ScSiSe3 [R-3], sheet, thickness of 4 layers / rVV10 / computed band gap 1.23 eV
ordered Cd0.8Hg0.2S0.4Se0.6 [R3m], (11-20) slab, 4.2 Å thin film / HSE06 / computed band gap 2.65 eV
Ca-Pd-Ag compound Ca3Pd2Ag [P4/mmm] / HISS / computed band gap 0.00 eV
cadmium telluride (CdTe) [Pnma], (110) slab, 7.9 Å thin film / sX-LDA / computed band gap 1.80 eV; vs observed: bulk CdTe (phase not stated): band gap 1.5 eV (rounded value)